Simulation summary

monoclinic HfO2 (P21/c), W on Hf's site next to Zr on Hf's site, charge 0, spin 1, about C1 symmetry, nucleus: Zr with 7 O at 2.04 to 2.27 Å, part of the defect, 3.91 Å from the atom with the most spin | HSE06 | Voronoi atomic spin population ρ 0.013 electrons | spin-up minus spin-down s occupation in the atom's PAW sphere 0.001 electrons | atomic d spin population ρ<sub>d</sub> (PAW sphere) 0.010 electrons